Simulation summary

With r²SCAN on r²SCAN+rVV10 geometries, we obtain for a Cl atom (bonded to W, and to 2 Ru of the surface; one of 2 alike) of intact adsorbed WCl5 on pristine ruthenium (0001) substrate (θ = 0.99 nm⁻²) (remark: at best metastable, as a reacted form is lower) a Q_Bader of Cl (ground state) of -0.50 e, a Q_Bader of Cl (final state, incl. core-hole charge) of -0.04 e and a screening electrons gained by the adsorbate with the core hole (Bader count, which overstates charge transfer) of 0.68.

With r²SCAN on r²SCAN+rVV10 geometries, we obtain for a Cl atom (bonded to Zr; accepting an H bond from O; one of 4 alike) of intact adsorbed ZrCl4 on OH-terminated α-cristobalite SiO2(101) bearing 4.9 single Si–OH groups per square nanometer (θ = 0.61 nm⁻²) a Q_Bader of Cl (ground state) of -0.66 e, a Q_Bader of Cl (final state, incl. core-hole charge) of 0.05 e, a screening electrons gained by the adsorbate with the core hole (Bader count, which overstates charge transfer) of 0.11 and a peak-to-peak variation of the initial-state chlorine 2p3/2 shift among like atoms of 0.39 eV.

With r²SCAN on r²SCAN+rVV10 geometries, we obtain for a Cl atom (bonded to Ir of the surface) of reacted PCl3 (split into Cl2P (on Ir and O) and Cl (on Ir)) on Ir(111), with a quarter layer of O in fcc hollows (2×2) (coverage 0.98 per nm²) (remark: other products may be lower) a Q_Bader of Cl (ground state) of -0.40 e, a Q_Bader of Cl (final state, incl. core-hole charge) of 0.05 e and a screening electrons gained by the adsorbate with the core hole (Bader count, which overstates charge transfer) of 0.62.

With r²SCAN on r²SCAN+rVV10 geometries, we obtain for a Cl atom (bonded to Mo; one of 2 alike) of intact adsorbed MoOCl4 on amorphous HfO2 with 6.7 OH groups/nm² (θ = 0.84 nm⁻²) (remark: one small patch, and a learned potential made the glass; at best metastable, as a reacted form is lower; a bond of the surface opens) a Q_Bader of Cl (ground state) of -0.46 e and a peak-to-peak variation of the initial-state chlorine 2p3/2 shift among like atoms of 0.51 eV.